Calculated properties

Ba2SnZrO6 in P4/mmm, #123; PBEsol; Hill shear modulus: 96.77 GPa; E_VRH: 241.0 GPa; elastic stiffness c11: 302.4 GPa; elastic stiffness c12: 82.65 GPa; elastic stiffness c13: 85.36 GPa
RhCo in R-3m, #166, under biaxial strain of -3% in the (11-20) plane; PBEsol; V/N: 12 Å³/atom